{"formula": "O vacancy close to the Si(001)/Si₂N₂O interface", "case": "2.3 Å into the amorphous Si₂N₂O from interface 1, site bonded to 2 Si, E_F at the VBM of Si, vs. O₂ molecules", "xc": "HISS", "remark": "one site in one model; not checked against measurements", "formation energy (charge 0) [eV]": 5.67}
{"formula": "an O vacancy near the interface of orthorhombic Hf0.5Zr0.5O2(100) on amorphous Al2O3", "case": "2.1 Å into the orthorhombic Hf0.5Zr0.5O2 from interface 2, at a site bonded to 1 Hf + 2 Zr, Fermi level at the VBM of orthorhombic Hf0.5Zr0.5O2, against O2 molecules", "xc": "r2SCAN meta-GGA", "remark": "one site in one model; not checked against measurements", "formation energy (charge +2) [eV]": 0.46, "formation energy (charge +1) [eV]": 3.17, "formation energy (charge 0) [eV]": 6.36, "formation energy (charge -1) [eV]": 10.64, "formation energy (charge -2) [eV]": 14.90}
{"formula": "OOH adsorbed on Rh(111) precovered with 1.9 (MeCp) per nm²", "case": "1.57 nm² cell", "xc": "RPBE//rev-vdW-DF2", "remark": "the same calculation in rev-vdW-DF2 missed its lab check on clean surfaces; an adsorbed state may be short-lived", "formation energy (against H2O(g) and H2(g)) [eV]": 3.63}
{"formula": "V_Ge near the Al₂O₃/Ge(001) interface", "case": "3.3 Å into the Ge from interface 1, upper (001) face of Ge against Al₂O₃, site bonded to 4 Ge, E_F at the Ge VBM, vs. Ge", "xc": "r2SCAN meta-GGA", "remark": "one site in one model; includes a wider rearrangement of the stack; its rebonding leaves an atom further out short of a bond; not converged with the cell's size; not checked against measurements", "formation energy (charge 0) [eV]": 1.68}
{"formula": "interstitial hydrogen near the interface between Si₃N₄ and Si(111)", "case": "interface 2, 0.8 Å deep in a-Si₃N₄, charge +1 with 1 N neighbours, charge -1 with 1 Si neighbours, Fermi energy at the silicon valence-band top, H₂-molecule reservoir", "xc": "HISS", "remark": "one site in one model; the H stays a proton, with its electrons on the stack's own atoms; not checked against measurements", "formation energy (charge 0) [eV]": 0.34}
{"formula": "atomic H adsorbed on Si-terminated NbSi2(10-12) precovered with 5.9 N per nm²", "case": "1.53 nm² cell", "xc": "rev-vdW-DF2", "remark": "this method missed its lab check on clean surfaces; the surface itself rearranges; the layer has a lower arrangement that the search missed", "formation energy (against H2(g)) [eV]": -0.43, "change in adsorption energy from the clean surface (positive if weaker) [eV]": 0.02}
{"formula": "CH3C(CH)O adsorbed on Ir(100)", "xc": "r2SCAN+rVV10//rev-vdW-DF2", "remark": "the same calculation in rev-vdW-DF2 missed its lab check", "formation energy (against CH4(g), H2O(g) and H2(g)) [eV]": 1.90}
{"formula": "H adatom on Al/Co-terminated CoAl(110) with 3.3 CH₂CHCH₂ per nm² preadsorbed", "case": "slab cell with a surface area of 0.91 nm²", "xc": "optB88-vdW//rev-vdW-DF2", "remark": "the same calculation in rev-vdW-DF2 missed its lab check on clean surfaces", "formation energy (against H2(g)) [eV]": -0.75, "change in adsorption energy from the clean surface (positive if weaker) [eV]": -0.08}
{"formula": "atomic H adsorbed on Si-terminated CoSi2(111) precovered with 0.7 iPr-dad per nm²", "case": "1.49 nm² cell, iPr-dad: 1,4-diisopropyl-1,4-diazabutadiene", "xc": "optB88-vdW//rev-vdW-DF2", "remark": "the same calculation in rev-vdW-DF2 missed its lab check on clean surfaces", "formation energy (against H2(g)) [eV]": -0.28}
{"formula": "oxygen interstitial near the heterointerface of an amorphous HfO₂ film on amorphous In₃GaZn₂O₈", "case": "5.8 Å into the amorphous In3GaZn2O8 from interface 2, bonded to 1 O at charge +2, bonded to 1 Ga + 2 In + 1 Zn at charge -2, Fermi level at the VBM of amorphous In3GaZn2O8, against O2 molecules", "xc": "r2SCAN meta-GGA", "remark": "one site in one model; the defect moves or rebonds away from this site; not converged with the cell's size; its depth differs with its charge; not checked against measurements", "formation energy (charge +1) [eV]": 1.19}
{"formula": "F interstitial in amorphous Ga-Zn-O (Ga:Zn = 5:1)", "case": "site where it relaxes to a fluoride ion in charge state -1, F coordinated to two Ga atoms at 1.94 and 1.95 Å, E_F at the CBM, relative to ½F₂", "xc": "r2SCAN meta-GGA", "remark": "a learned potential made the glass; not checked against measurements; one site in one model", "formation energy (charge -1) [eV]": -3.43}
{"formula": "V_O near an interface of Hf₀.₅Zr₀.₅O₂/SiO₂/Si(001)", "case": "2.1 Å into the amorphous SiO2 from interface 2, the first interface of SiO2 with Hf0.5Zr0.5O2, at a site bonded to 2 Si, Fermi level at the VBM of Si, against O2 molecules", "xc": "HSE06 hybrid DFT", "remark": "one site in one model; includes a wider rearrangement of the stack; not converged with the cell's size; not checked against measurements", "formation energy (charge +1) [eV]": 5.62}
{"formula": "substitutional indium (In_Al) near the interface in an amorphous Al₂O₃-on-InGaZn₄O₇ stack, both layers amorphous", "case": "5.1 Å into the amorphous Al2O3 from interface 2, at a site bonded to 5 O, Fermi level at the VBM of amorphous InGaZn4O7, against tetragonal In and fcc Al", "xc": "r2SCAN meta-GGA", "remark": "one site in one model; not checked against measurements", "formation energy (charge 0) [eV]": 4.03}
{"formula": "incoming Al atom adsorbed on Mo(110) with 14.3 Al per nm² already on the surface", "case": "slab cell with a surface area of 1.75 nm²", "xc": "rev-vdW-DF2", "remark": "this method missed its lab check on clean surfaces", "formation energy (against Al(s)) [eV]": -0.02}
{"formula": "a-In₂O₃:O_i", "case": "at a site where it rests at charge 0 as a peroxide ion, with O bonded to In at 2.20 Å, In at 2.49 Å, In at 2.58 Å, In at 2.65 Å, and O bonded to In at 2.21 Å, In at 2.27 Å, In at 2.31 Å, Fermi level at the conduction band minimum, against ½O2", "xc": "HSE06 (relaxed in HSE06)", "remark": "a learned potential made the glass; not checked against measurements, and a related check on crystals missed; one site in one model", "formation energy (charge -2) [eV]": -0.23}
{"formula": "interstitial O near the interface of monoclinic HfO2(001) on amorphous SiO2", "case": "2.2 Å into the monoclinic HfO2 from interface 1, bonded to 2 Hf + 1 O at charge +2, bonded to 2 Hf + 1 Si at charge -2, Fermi level at the VBM of monoclinic HfO2, against O2 molecules", "xc": "HISS", "remark": "one site in one model; the defect moves or rebonds away from this site; not converged with the cell's size; its depth differs with its charge; not checked against measurements", "formation energy (charge -1) [eV]": 4.51, "formation energy (charge -2) [eV]": 6.60}